DFT results

Formula  Symmetry  Case  Theory  Remark  Result
CsCl-type RuSi  Pm-3m  -  r2SCAN-L  -  density of states within about 0.4 eV of the Fermi level 0.152 states/eV per atom
calcium indium vanadium fluoride (CaInVF6)  P312  neutral interstitial calcium (Ca_{i}), 27-atom cell, chemical potentials of the pure elements  r²SCAN  doubtful: it includes the strain energy of another functional's geometry  formation energy -3.56 eV
Si9C  I-4  neutral silicon vacancy defect (Vac_{Si}) (site 1 of 3), 30-atom supercell, Si-rich conditions  PET-MAD-S 1.6 (machine-learned potential)  -  formation energy 3.34 eV
strontium lanthanum fluoride (SrLaF5)  C2/c  -  HSE06  -  volume 15.3 Å³/atom
ZrNb2Al  P4/mmm  In substituting for Al, 1 in 8  PBEsol  -  substitution energy 0.39 eV
platinum zinc germanide (Pt2ZnGe2)  P-3m1  -  PBEsol  -  density of states within about 0.2 eV of the Fermi level 0.426 states/eV per atom; elastic constant C11 149.6 GPa; elastic constant C12 145.8 GPa; elastic constant C13 123.9 GPa; elastic constant C33 194.2 GPa; elastic constant C44 34.16 GPa
AlB2-type VB2  P6/mmm  Br substituting for B, 1 in 16  WC  doubtful: it includes the strain energy of another functional's geometry  substitution energy 9.59 eV
VRu3  P63/mmc  (0001) surface, 6.3 Å film  r²SCAN  -  density of states within about 0.2 eV of the Fermi level 1.159 states/eV per atom
PbSnSSe  P21/m  phosphorus on the selenium site (P_{Se}), substitution level 1/8  r2SCAN+rVV10+SOC  doubtful: it includes the strain energy of another functional's geometry  substitution energy 1.23 eV
NbTe5  Cmcm  Sb substituting for Nb, 1 in 6  r2SCAN+D3(BJ)  -  lattice constant a 3.919 Å; lattice constant b 14.44 Å; lattice constant c 13.85 Å; mean distance from the doped site to its 8 nearest neighbours 3.097 Å; change in volume per atom 2.802 %
Zr3MoRu2Si3  Amm2  (010) surface, 5.9 Å film  r²SCAN  -  work function 3.93 eV
ordered LiCl0.5Br0.5  P-4m2  neutral antisite bromine on the chlorine sublattice (Br_{Cl}), 32-atom cell, chemical potentials of the pure elements  HSE06  doubtful: it includes the strain energy of another functional's geometry  formation energy 0.43 eV
ZrPt4Pd intermetallic  Cmcm  (0 1 0) surface, slab thickness = 11.9 Å  TASK  -  theoretical band gap 0.00 eV
In2Ga4PSb5  P3m1  As substituting for Sb (site 1 of 5), 1 in 20  r2SCAN+D3(BJ)  -  theoretical gap between filled and empty levels 0.000 eV
cesium palladium mercury chloride (Cs2PdHgCl6)  I4/mmm  (1 0 0) surface, slab thickness = 7.4 Å  PBEsol  -  ionization energy 6.05 eV
Zr2CrZn intermetallic  P4/mmm  iron on the chromium site (Fe_{Cr}), substitution level 1/8  PBEsol  -  density of states within about 0.4 eV of the Fermi level 1.028 states/eV per atom; spin polarisation near the Fermi level -12.48 %; net spin moment of the cell 3.265 μB; largest spin moment on one atom 0.706 μB